Formula	Symmetry	System	Theory	Remark	Result	observed
Sb2OS2	C2/m	sheet, 2 layers	r2SCAN+D3(BJ)	-	mean electron effective mass 0.93 m_e	-
Ti2Cu12AlNi	Fmm2	-	MACE-MPA-0 (machine-learned potential)	-	formation energy -0.06 eV/atom	-
Ti2NbN3(001)	Immm	9.1 Å thin film	DFT-PBEsol	-	surface energy 2.75 J/m2	-
Ta3Mo	P4/mmm	-	DFT (LDA)	-	volume 16.5 Å³/atom	-
SbAs7	Pm	Ge incorporated on the As sublattice (GeAs) (site 7 of 7), 1 out of 28	PET-OMAD-S (machine-learned potential)	doubtful: it includes the strain energy of another functional's geometry	substitution energy -0.04 eV	-
Rb4HCl3	P4/mmm	F substituting for Cl (site 1 of 2), 1 in 12	DFT-HSE06	-	computed widest gap near the Fermi level 4.328 eV; computed gap between filled and empty levels 4.328 eV	-
In2TeSe	R3m	sheet, 2 layers	HSE06@PBE	-	computed smallest direct gap 1.395 eV	-
ordered Mg0.25Zn0.75O	Pm	-	DFT-r2SCAN	-	volume 11.9 Å³/atom	-
NbMo3S4Se4	Pm	-	DFT (LDA)	-	density of states within about 0.4 eV of the Fermi level 0.324 states/eV per atom	-
β-tin silicon	-	neutral H interstitial (H(i)), pure-element reservoirs, 32-atom supercell	MACE-MPA-0 (machine-learned potential)	doubtful	formation energy 0.66 eV	-
ordered GaSb0.75As0.25	P-43m	-	MACE-MPA-0 (machine-learned potential)	-	bulk modulus 50 GPa	-
body-centered cubic potassium(110)	-	7.4 Å thin film	MACE-MPA-0 (machine-learned potential)	-	surface energy 0.06 J/m2	K (Im-3m): mean surface energy = 0.12 J/m²
YRu3B2	P6/mmm	C incorporated on the B sublattice (CB), doped with 25% carbon	DFT-PBEsol	-	density of states within about 0.4 eV of the Fermi level 0.597 states/eV per atom	-
beta-Nb2N	P-31m	-	DFT-PBE	-	density of states within about 0.4 eV of the Fermi level 0.414 states/eV per atom	-
In5AlN6	R3	O incorporated on the N sublattice (ON) (site 4 of 4), doped with 16.7% oxygen	DFT-r2SCAN	-	lattice constant a 6.003 Å; lattice constant c 17.11 Å; mean distance from the doped site to its 4 nearest neighbours 2.164 Å; change in volume per atom 1.493 %	-
GaAlNAs(11-20)	P3m1	7.0 Å thin film	DFT-PBEsol	-	ionization energy 4.90 eV	-
Sb4SSeTe4	Pm	-	PBE+D3(BJ)	-	mean spacing of the layers 9.684 Å	-
Sr2FeO3Cl	P4/nmm	(100) surface, 9.7 Å film	HSEsol	not the ground state; doubtful: differences from other cells or methods may come from unequal k-meshes, smearings or other settings	largest spin moment on one atom 3.922 μB	-
A15 Nb3Pb	Pm-3n	-	DFT-PBEsol	doubtful	density of states within about 0.4 eV of the Fermi level 1.045 states/eV per atom	-
TiCu2	-	film with its surfaces parallel to the (001) planes, ≈9-Å-thick layer with the outermost Cu substituted by Co, indices in the ordered crystal's lattice basis	optB88-vdW	-	density of states within about 0.2 eV of the Fermi level 0.973 states/eV per atom; spin polarisation near the Fermi level -30.48 %; largest spin moment on one atom 0.622 μB	-
2H-molybdenum ditelluride	-	2D sheet, thickness 1 layer	DFT (LDA)	-	mean electron effective mass 0.57 m_e	-
platinum disulfide (PtS2)	Pnnm	(001) surface, 5.5 Å thin film	SevenNet-0 (machine-learned potential)	-	surface energy 0.25 J/m2	-
In3GaN4	P63mc	-	DFT (LDA)	-	lattice constant a 6.817 Å; lattice constant c 5.529 Å	-
zinc-blende Si0.5Ge0.5(110)	-	9.8 Å film with H-terminated surfaces	DFT-PBEsol	-	electron affinity 3.51 eV	-
ordered Sn1.5Ge0.5C	P63mc	Ga incorporated on the Sn sublattice (GaSn) (next to 4 C), doped with 16.7% gallium	AM05	-	density of states within about 0.4 eV of the Fermi level 0.162 states/eV per atom	-
Si4CGe3	R3m	P incorporated on the Si sublattice (PSi) (next to 1 C), 1 out of 16	DFT-PBEsol	-	substitution energy -0.06 eV	-
Mn2Fe5Co	C2/m	-	MEAM (force field)	-	volume 11.8 Å³/atom	-
MgHgSeTe	R3m	neutral vacancy on the Se sublattice (VSe), calculated in a cell of 28 atoms	HSE06@PBE	-	computed widest gap near the Fermi level 1.445 eV; computed gap between filled and empty levels 1.445 eV	-
Heusler FeCo2Si(110)	-	3.9 Å thin film	DFT-PBE	doubtful: it includes the strain energy of another functional's geometry	surface energy 1.94 J/m2	-
PbSnBr4	-	2D sheet	DFT-PBE	-	mean distance to the nearest neighbour 3.039 Å; height between the outermost atoms 3.349 Å; mean distance from Br to its 3 nearest neighbours 3.054 Å	-
Ti5Ge3	P63/mcm	neutral C interstitial, 32-atom cell	MS2	-	density of states within about 0.4 eV of the Fermi level 0.646 states/eV per atom	-
cubic Y2O3	Ia-3	neutral Y vacancy (site 1 of 2), 40-atom cell, O-rich	MACE-MPA-0 (machine-learned potential)	-	formation energy 2.87 eV	-